First-principles data

PBEsol + transition-state theory with r2SCAN vibrations gives Al3Ti (I4/mmm) (stoichiometric crystal, D022 structure) (remark: the same calculation in r2SCAN missed its lab check on diffusion in compounds) an in-plane (basal) diffusion activation energy Q of Al at 300 °C (net atomic transport, not tracer) of 3.12 eV, a log10 D of Al (D in cm²/s, net transport, not tracer) at 100 °C, perpendicular to the c axis of -42.9, a log10 D of Al (D in cm²/s, net transport, not tracer) at 300 °C, perpendicular to the c axis of -28.2 and a log10 D of Al (D in cm²/s, net transport, not tracer) at 400 °C, perpendicular to the c axis of -24.2. LAK on r2SCAN geometries predicts that an O atom (bonded to 2 In and 2 Ga; 3.72 Å from the defect) at an O vacancy (charge +2; the missing O was bonded to 2 In, 1 Ga and 1 Zn; nearest metals In at 2.2 Å, Ga at 2.3 Å, In at 2.3 Å, Zn at 2.9 Å and Zn at 3.4 Å) in a-InGaZnO (In:Ga:Zn = 2:1:3) (remark: such values missed their lab check; a learned potential made the glass; includes a lasting rearrangement of the glass) has a C_Q(¹⁷O) of -1.57 MHz. RPBE + transition-state theory with r2SCAN vibrations gives RhAl (Pm-3m) (0.2 at.% excess Rh) (remark: the same calculation in r2SCAN missed its lab check on diffusion in compounds; a lower path may exist) an activation energy for net-transport (not tracer) diffusion of Rh at 300 °C of 2.78 eV, a log10 D_Rh (cm²/s) at 100 °C, net transport, not tracer of -40.4, a log10 D_Rh (cm²/s) at 300 °C, net transport, not tracer of -27.3 and a log10 D_Rh (cm²/s) at 400 °C, net transport, not tracer of -23.6. r2SCAN gives a Ga atom (bonded to 4 O; 3.35 Å from the defect) at an O vacancy (charge 0; the missing O was bonded to 2 Ga and 1 Zn; nearest metals Ga at 1.6 Å, Ga at 1.8 Å, Zn at 2.5 Å, Ga at 3.0 Å and Ga at 3.3 Å) in Ga-Zn-O in the amorphous phase (Ga:Zn at. ratio 5:1) (remark: not checked against measurements; a learned potential made the glass; with the core hole its sign may differ) an initial-state Ga 1s core-level shift (CLS) from the mean Ga binding energy in the defect-free film of 0.13 eV and a Ga 1s BE shift (initial state only, same atom, defective minus pristine) of -0.02 eV.